Calculated properties

r²SCAN gives Mg5Au6Ga (Immm, orthorhombic) an elastic constant (C44) of 51.1 GPa, an elastic constant (C55) of 13.0 GPa and an elastic constant (C66) of 52.2 GPa.
r2SCAN+rVV10 gives InTeI (P2_1/c, monoclinic) an elastic constant (C11) of 16.4 GPa, an elastic constant (C12) of 9.0 GPa, an elastic constant (C13) of 11.4 GPa, an elastic constant (C22) of 38.2 GPa, an elastic constant (C23) of 14.2 GPa and an elastic constant (C33) of 31.4 GPa.
r2SCAN+rVV10 gives ordered SnTe0.25Se0.75 (Pm, monoclinic) an elastic constant (C44) of 16.0 GPa, an elastic constant (C55) of 19.2 GPa, an elastic constant (C66) of 35.9 GPa, an elastic constant (C15) of 0.7 GPa, an elastic constant (C25) of 0.1 GPa and an elastic constant (C35) of 0.2 GPa.
r²SCAN predicts that MgZrGaAl (Pmmm, orthorhombic) has an elastic constant (C11) of 186 GPa, an elastic constant (C12) of 51.3 GPa, an elastic constant (C13) of 58.4 GPa, an elastic constant (C22) of 181 GPa, an elastic constant (C23) of 32.6 GPa and an elastic constant (C33) of 181 GPa.
r²SCAN gives HfFeRhAl (F-43m, cubic) an elastic constant (C11) of 330 GPa, an elastic constant (C12) of 98.3 GPa and an elastic constant (C44) of 116 GPa.
r²SCAN gives SrCoRuP2 (I-4m2, tetragonal) an elastic constant (C11) of 235 GPa, an elastic constant (C12) of 83.4 GPa, an elastic constant (C13) of 56.5 GPa, an elastic constant (C33) of 118 GPa, an elastic constant (C44) of 33.7 GPa and an elastic constant (C66) of 111 GPa.
r2SCAN+U+rVV10 gives Co(N2H5)2(SO4)2 (P-1, triclinic) an elastic constant (C44) of 11.2 GPa, an elastic constant (C55) of 19.9 GPa, an elastic constant (C66) of 36.5 GPa, an elastic constant (C14) of -1.8 GPa, an elastic constant (C15) of 1.3 GPa and an elastic constant (C16) of -10.9 GPa.
r2SCAN+rVV10 gives C9H7N3OS (P-1, triclinic) an elastic constant (C45) of 1.4 GPa, an elastic constant (C46) of 2.5 GPa and an elastic constant (C56) of 4.2 GPa.